## ZrC (Fm-3m), Ti in solid solution, rich limits set by the pure elements or spontaneous vacancies, ignoring other compounds
optB86b-vdW on r2SCAN geometries results
remark: the same calculation in r2SCAN missed its lab check; this route is in doubt
equilibrium activation energy of diffusion by Zr vacancies, from its most stable site (Zr-rich): 12.17 eV
equilibrium activation energy of diffusion by Zr vacancies, from its most stable site (C-rich): 10.98 eV